According to PBEsol, the calcium hafnium niobium oxide CaHfNb2O8 (space group I-4m2, No. 119) has a volume per atom of 13.5 Å³/atom.